Calculated properties

Compound & Symmetry & System & Functional & Remark & Result \\
\hline
the gas-phase abstraction MoOCl3 + CH3 → MoOCl2 + CH3Cl & - & - & ωB97X-D3(BJ) & - & entropy of reaction at 298 K and 1 bar 0.7 J/(mol K); ΔZPE of reaction 17.6 kJ/mol \\
gas-phase reaction e + CF$_{3}$CHFCHF$_{2}$ → CHF$_{2}$CHCF$_{3}$⁺ + F + 2e with rearrangement of the fragment ion & - & parent molecule: 1,1,1,2,3,3-hexafluoropropane & CCSD(T)//ωB97X-D3(BJ) & - & 0 K thermochemical threshold energy 13.81 eV \\
amorphous In-Ga-Zn oxide (In:Ga:Zn = 10:1:1) & - & mean spectrum of 32 random O atoms, defect-free, 1 eV broadening, energy scale calibrated to ZnO's measured peak & r2SCAN with a full core hole & such values missed their lab check; a learned potential made the glass & leading-edge position of the O K-edge XAS at σ$_{abs}$ = 0.25 Mb 531.40 eV; spectral centroid E$_{c}$ of the oxygen K-edge absorption in the range 528 to 548 eV 538.31 eV; 1st peak energy in O K-XANES (of 2 peaks) 533.3 eV; hν at the 2nd of 2 O K-edge absorption maxima 538.1 eV \\
gaseous Ti(NEt2)2 & - & name: bis(diethylamido)titanium & B2GP-PLYP-D3(BJ)//ωB97X-D3(BJ) & not checked against measurements; spin-contaminated & adiabatic electron affinity (EA_a) 0.09 eV; vertical detachment energy of the anion 0.13 eV \\
gaseous AsHCl2 & - & name: dichloroarsine & ωB97X-D3(BJ) & - & Hirshfeld charge on As 0.29 e; Hirshfeld charge on H -0.01 e; net charge on each Cl atom from Hirshfeld population analysis -0.14 e \\
bare Co(0001) & - & reaction Ru(EtCp)2 → C14H17Ru* + H* (by C-H scission; Ru(EtCp)2 = bis(ethylcyclopentadienyl)ruthenium) at a full inhibitor layer of (dimethylamino)trimethylsilane (bound by SiMe3(NMe2) → SiC5H14N* + ½ H2; 2.0 per nm²), 1.47 nm² cell, gas at 10 Pa & transition-state theory on r2SCAN+rVV10 & not checked against measurements; the inhibitors move aside, over an unknown barrier; with estimated vibrations & k$_{B}$ T² d ln k/dT for the reaction from the adsorbed state at 250 °C 1.06 eV; log10 of the prefactor of the reaction from the adsorbed state in s⁻¹ at 250 °C 13.1; log10 k$_{fwd}$ (k$_{fwd}$ in s⁻¹, adsorbed reactant) at 250 °C 2.9; log10(k$_{rev}$/s⁻¹) at 250 °C 5.8; log10 of the reactive sticking probability at 250 °C -7.9 \\
In-Ga-Zn oxide (amorphous, 1:1:4 metal atomic ratio) & - & O atom (of a hydroxyl; neighbours Zn at 2.01 Å (which has 5 O), Zn at 2.05 Å (4 O), Zn at 2.12 Å (5 O); H at 0.976 Å; 0.98 Å from the defect) at an O vacancy holding two H (charge +2; as one H on metal and a hydroxyl; the missing O was bonded to 4 Zn; nearest metals Zn at 2.0 Å, Zn at 2.3 Å, Zn at 2.3 Å, Zn at 2.3 Å and Zn at 3.5 Å) & LAK ΔSCF on r2SCAN geometries & a learned potential made the glass; without the cell's charged background, about 0.2 eV higher per unit of positive charge & O 1s chemical shift in binding energy, referenced to the average of all O sites in the defect-free film 1.82 eV \\
arsenic-doped 4H-SiC (P6_3mc) containing 3.0×10²¹ cm⁻³ of substitutional As_Si (6.25% of that sublattice) & - & ordered array of neutral impurities on quasi-cubic (k) sites, 4 nearest-neighbor C, pure host's r2SCAN lattice, local symmetry 3m, spin-orbit coupling neglected & LAK on r2SCAN geometries & not checked against measurements; another form is close in energy, and other methods may prefer it & ΔE$_{V}$ on doping (host-core aligned) -0.086 eV; Bloch spectral weight of the VB edge 97 %; As character of the VBM 0.8 %; shift of the conduction band minimum on doping, referenced to the host atomic cores -0.187 eV; fraction of spectral weight preserved at the conduction band edge 98 %; As share of the CB edge 9.5 % \\
surface reaction IrCl$_{2}$* + H* ⟶ IrCl* + HCl* on the Ir(111) slab & - & - & optB88-vdW//rev-vdW-DF2 & the same calculation in rev-vdW-DF2 missed its lab check; a bond is so stretched that an adsorbate may be little more than its pieces & activation energy relative to the separately adsorbed reactants 0.98 eV \\
ligand-loss step Al(CH$_{3}$CH(CH$_{2}$)CH$_{3}$)3Cl(ad) → Al(CH$_{3}$CH(CH$_{2}$)CH$_{3}$)2Cl(ad) + CH$_{3}$CH(CH$_{2}$)CH$_{3}$(ad) on the Al-terminated RuAl(100) slab & - & - & rev-vdW-DF2 & this method puts whole depositions too far uphill & ΔE of reaction with adsorbates at infinite separation -0.48 eV \\
the reaction CHOH* → CH* + OH* on Cu(111) & - & - & r2SCAN+rVV10//rev-vdW-DF2 & the same calculation in rev-vdW-DF2 missed its lab check & activation energy from the adsorbed reactant 0.84 eV \\
aqueous-phase oxidation of Si(GeH$_{3}$)$_{3}$-GeH$_{3}$ (a model cluster for SiGe) with H$_{2}$O$_{2}$ at the Si-Ge bond & - & multistep oxidation in 1 M etchant with 3 extra explicit solvent waters & r2SCAN-D4/SMD//B3LYP-D4 & this method missed its lab check & complexation free energy at 25 °C (reactant complex minus separated reactants) 29.5 kJ/mol; free energy of TS1 with respect to the isolated reactants at 25 °C (Si–O formation with 2 H transfers) 92.6 kJ/mol; Gibbs free energy of the intermediate (adduct) relative to the separated reactants at 25 °C 93.2 kJ/mol; Gibbs energy at 25 °C of the 2nd TS (forming bond Ge–O, breaking bonds Si–Ge and O–O) minus that of the separated reactants 101.3 kJ/mol; Gibbs free energy change from the separated reactants to the product complex at 25 °C -372.0 kJ/mol \\
the gas-phase dissociative ionization e⁻ + SiCpMe → SiMe⁺ + Cp + 2 e⁻ & - & - & B2GP-PLYP-D3(BJ)//ωB97X-D3(BJ) & not checked against measurements & 0 K thermochemical threshold energy 10.01 eV \\
gas-phase dissociative electron attachment e⁻ + Si(NH2)(NMe2) → Si(NH2)⁻ + NMe2 & - & - & PBE0-D3(BJ)//ωB97X-D3(BJ) & not checked against measurements; a ground state's spin is unsure & 0 K thermochemical threshold energy 3.48 eV \\
amorphous Si$_{3}$N$_{4}$ with 4.3 NH$_{2}$ and 4.3 NH per 100 Å² of surface & - & 3-hexyne adsorbed, 1.16 nm² surface unit cell, gas-phase pressure of 10 Pa & transition-state theory on r2SCAN+rVV10 & not checked against measurements; one patch of a glass that a learned potential made; the slab has a lower form & lg θ$_{eq}$ for molecular adsorption at 250 °C, with no reactions considered -6.3 \\
tantalum carbide (TaC) & Fm-3m & one F atom captured by the Ta monovacancy & RPBE on rescaled r2SCAN geometries & not checked against measurements & common logarithm of the vacancy content per matrix atom that puts half of the F in F–vacancy complexes at 100 °C -41.7; common logarithm of the vacancy content per matrix atom that puts half of the F in F–vacancy complexes at 400 °C -23.4; common logarithm of the vacancy content per matrix atom that puts half of the F in F–vacancy complexes at 800 °C -15.0 \\
SiHMe3 adsorbed on a free monolayer of WSe2 & - & coverage 0.66 × 10¹⁴ cm⁻², molecular state & r2SCAN+rVV10 & - & minimum non-bonding separation of adsorbate H from surface Se 3.07 angstrom \\
a-Ga-Zn-O (cation ratio Ga:Zn = 5:1) & - & Ga atom (bonded to 4 O at 1.82 to 1.88 Å) (the higher in coupling of 2 such), quenched, defect-free, sample ID 1 & r2SCAN with semicore states & such values missed their lab check; a learned potential made the glass & ⁷¹Ga quadrupole coupling C_Q (eQV_zz/h) 18.2 MHz \\
AlI$_{3}$ adsorbed on the Al/Sc termination of Al$_{3}$Sc(111) & - & - & rev-vdW-DF2 & this method missed its lab check & adsorption energy (negative values indicate binding) -2.52 eV; E$_{form}$ (ref. Al(s), HI(g), H$_{2}$(g)) -5.24 eV \\
gaseous WF5(NH2) & - & name: amidopentafluorotungsten & ωB97X-D3(BJ) & - & Hirshfeld charge on W 0.92 e; minimum Hirshfeld atomic charge q(F) -0.21 e; max. Hirshfeld charge on one F atom -0.16 e; Hirshfeld charge of the amido ligand 0.01 e \\
gaseous ZnCl2(PMe3) & - & name: dichloro(trimethylphosphine)zinc & binary-encounter-Bethe (BEB) theory on Hartree-Fock orbitals with an ωB97M-V threshold & not checked against measurements & maximum of the total ionization cross section σ$_{ion}$(E) for electron collisions 20.4 Å²; electron energy at the peak of the ionisation cross section 74 eV \\
reaction of the NH$_{2}$O⁻ anion with Si(OSiH$_{3}$)$_{2}$F–OSiH$_{3}$ (model compound for SiO$_{2}$) that cleaves the Si–O linkage in water & - & with 3 extra explicit water molecules and 1 M etchant, via an associative route other than the lowest route identified & LC-ωPBE-D3(BJ)/SMD//B3LYP-D4 & this method missed its lab check & Δ‡G at 25 °C (greatest increase from the reactants or any preceding local minimum) 56.9 kJ/mol \\
amorphous HfO$_{2}$ surface with an OH density of 6.7 nm⁻² & - & reaction OH* + triazole → C2H2N3* + H2O (triazole = 1,2,4-triazole), 1.19 nm² surface unit cell, gas-phase pressure of 10 Pa & transition-state theory on ωB97M-V//r2SCAN+rVV10 & r2SCAN+rVV10 missed its lab check on sticking probabilities; a lower path may exist; one patch of a glass that a learned potential made & log10(r$_{net}$ / s⁻¹) per site at 150 °C, competing reactions neglected 0.5; log10(r$_{net}$ / s⁻¹) per site at 250 °C, competing reactions neglected 3.5; log10(r$_{net}$ / s⁻¹) per site at 350 °C, competing reactions neglected 4.2; log10(r$_{net}$ / s⁻¹) per site at 450 °C, competing reactions neglected 4.1 \\
OH* dissociation to H* and O* on the Mo(110) surface & - & - & rev-vdW-DF2 & not checked against measurements & ΔE of reaction with adsorbates at infinite separation -1.12 eV \\